First-principles data

Compound & Case & Theory & Ru-C distance in the transition state (breaking bond) [Å] & Magnitude of the transition state's imaginary frequency (rigid slab) [cm-1] & Net Bader charge on the adsorbate in the transition state [e] & Zero-point correction to the forward barrier [eV] \\
\hline
reaction Ru(acac)2(CO)2* → Ru(acac)2(CO)* + CO* on Ru(0001) precovered with 5.0 CH3 per nm² & 1.59 nm² cell, acac: acetylacetonate & rev-vdW-DF2 & 2.90 & 72 & -1.31 & -0.01 \\